Calculated properties

H-containing Pt_Si complex near the SiO₂/Si(001) interface (model no. 3), 3.4 angstroms inside the silicon from interface 1 | HISS (remark: one site in one model; one charge is only metastable; not checked against measurements) | trap energy E_T − E_V for the -1/-2 transition, referenced to the Si valence band 1.61 eV
O vacancy near the interfaces of HfO₂ over SiO₂ on Si(001), 0.4 Å inside a-SiO₂, from interface 3, the second interface of SiO₂ with HfO₂, site with 2 Hf + 1 Si neighbours | HISS (remark: one site in one model; a metastable level in HSE06; not converged with the cell's size; the same calculation in HSE06 missed its lab check) | trap energy E_T − E_V for the +2/+1 transition, referenced to the Si valence band 1.15 eV